Q: What does r2SCAN give for Cu2IrZr (I4/mmm)?
A: The shear modulus is 60.9 GPa, the Young's modulus is 165 GPa, the Poisson ratio is 0.35, the density is 11.7 g/cm³, the hydrostatic bulk modulus is 183 GPa and the universal anisotropy index is 1.0.

Q: What does r2SCAN give for Mg3Pt3In2 (P63/mcm)?
A: The states at Fermi level with spin-orbit coupling is 0.37 per eV per atom.